Calculated properties

Q: What does RPBE give for H diffusion along the Σ5 (210)[001] symmetric tilt grain boundary in fcc Cu (remark: the same calculation in r2SCAN missed its lab check)?
A: The substitutional H energy relative to the most stable H site there is 0.22 eV and the interstitial hydrogen energy relative to the most stable hydrogen state there is 0.00 eV.